Computed values

r2SCAN+rVV10 predicts that the band of the C-H stretch of CH bonded to two C and Ru (5 modes per cell) at the reacting site after the step O-H* + RuCp2 → O-Ru(C5H5)* + CpH on alpha-cristobalite SiO₂ (101) surface carrying 4.9 × 10¹⁴ single silanols/cm² (1.6 nm² per periodic cell) (remark: such values missed their lab check in r2SCAN+rVV10; the product may have lower forms) has a position of the band's lowest-lying mode in the harmonic approximation of 3195 1/cm and a harmonic wave number of the uppermost mode in the band of 3223 1/cm.

r2SCAN+rVV10 gives the band of the Hf-N stretch of N bonded to two C and Hf (mixed with the rock of CH3 bonded to N; 2 modes per cell) at the reacting site after the step Si-H* + HfCp(NMe2)3 → Si-Hf(C5H5)(NMe2)2* + HNMe2 on H-terminated Si(100)-(2×1) (one H per dimer atom) (1.2 nm² per periodic cell) (remark: the product may have lower forms) a position of the band's lowest-lying mode in the harmonic approximation of 538 1/cm and a harmonic wave number of the uppermost mode in the band of 545 1/cm.

r2SCAN+rVV10 predicts that the band of the C-H stretch of CH2 bonded to C and N (the highest in wavenumber of 3 such; 2 modes per cell) at the reacting site after the step Hf(NEtMe)4 → Hf(NEtMe)3* + NEtMe* on bare (0001) surface of β-Si₃N₄ (1.5 nm² per periodic cell) (remark: such values missed their lab check in r2SCAN+rVV10; the product may have lower forms) has a position of the band's lowest-lying mode in the harmonic approximation of 3095 1/cm and a harmonic wave number of the uppermost mode in the band of 3126 1/cm.